Formula & Case & Method & Remark & Result \\
\hline
t-Hf$_{0.5}$Zr$_{0.5}$O$_{2}$ (space group P42/nmc) co-doped with 3.12% Al and 3.12% Gd on cation sites plus 1.56% compensating V_O per O site & stress-free, one quasi-random Hf15Zr15AlGdO63 cell & DFT (LDA) & not checked against measurements & mean optical dielectric constant 5.30 \\
perovskite BaTiO3 with 1 La for Ba and 1 N for O in 8 formula units & lowest arrangement found, stress-free, space group Cm, pseudocubic axes a ≤ b ≤ c & PBEsol on r²SCAN+rVV10 geometries & not checked against measurements & average barium Born charge along a 2.80 e; average Born dynamical charge of Ba along b 2.80 e; Born effective charge along c averaged over all Ba ions 2.83 e; average lanthanum Born charge along a 4.31 e; average Born dynamical charge of La along b 4.31 e; Born effective charge along c averaged over all La ions 3.94 e \\